First-principles data

magnesium scandium lutetium oxide MgScLuO₄ (I4mm, No. 107) by MS2 (remark: doubtful: it includes the strain energy of another functional's geometry) => formation energy from the elements -2.97 eV atom⁻¹
potassium titanium hydride KTiH₃ (Pm3̄m, No. 221) by PET-OMat-S (machine-learned potential) (remark: not the ground state) => formation energy from the elements -0.07 eV atom⁻¹
CuAlTe2 (I-42d) by DFT (PBE) => formation energy from the elements -0.36 eV atom⁻¹
scandium gallium aluminum nitride ScGa₂Al₃N₆ (P3m1, No. 156) by DFT-LDA (remark: doubtful: it includes the strain energy of another functional's geometry) => formation energy from the elements -1.45 eV atom⁻¹
Ge2ScSbTe5 (Cm) by rev-vdW-DF2 => formation energy from the elements -0.39 eV atom⁻¹
SnZr3S2Se6 (Pm) by DFT (PBE) (remark: doubtful: it includes the strain energy of another functional's geometry) => formation energy from the elements -1.10 eV atom⁻¹
scandium aluminum nitride ScAlN₂ (R3̄m, No. 166) by DFT (PBE) => formation energy from the elements -1.48 eV atom⁻¹
GeSe₂ (germanium diselenide), 2D sheet by DFT (PBEsol) => formation energy from the elements -0.13 eV atom⁻¹
SnZnO2 (P3m1) by r2SCAN meta-GGA (remark: doubtful: it includes the strain energy of another functional's geometry) => formation energy from the elements -1.26 eV atom⁻¹
Zr2Nb3C2N3 (R3m) by PET-OMat-S (machine-learned potential) => formation energy from the elements -1.12 eV atom⁻¹
Sc2Ge2Te5 (P-3m1) by DFT (PBE) (remark: doubtful: it includes the strain energy of another functional's geometry) => formation energy from the elements -0.67 eV atom⁻¹
Ge₃Si (R3m, No. 160) by rev-vdW-DF2 => formation energy from the elements 0.02 eV atom⁻¹